1. orthorhombic N2OTaY (Ima2, no. 46): MACE-MPA-0 (machine-learned potential) elastic Debye temperature 500.7 K
2. Ta5Mn2 (C2/m): r²SCAN elastic Debye temperature 315.6 K
3. PbGeSO6 (P312): PBEsol elastic Debye temperature 452.4 K
4. Al6N2P3As (Cm): PET-OMat-S (machine-learned potential) elastic Debye temperature 560.8 K
5. hexagonal GaPdSc (P-6m2, no. 187): SevenNet-l3i5 (machine-learned potential) elastic Debye temperature 218.1 K
6. SrPdAs (P-6m2), on the lattice of BaPdAs: r²SCAN elastic Debye temperature 227.8 K
7. Rb2CdSiTe4 (I-42m): r²SCAN elastic Debye temperature 144.4 K
8. Sc2NAs (R-3m): r²SCAN elastic Debye temperature 504.5 K
9. hexagonal BiSeTeTl (P-6m2, no. 187): PBEsol elastic Debye temperature 156.1 K
10. orthorhombic CaLa3Se4 (Cmmm, no. 65): r²SCAN elastic Debye temperature 273.1 K
11. hexagonal CaMgOS (P63mc, no. 186): PBEsol elastic Debye temperature 471.9 K
12. orthorhombic Ag2Pt3Ti (Cmmm, no. 65): PBEsol elastic Debye temperature 300.3 K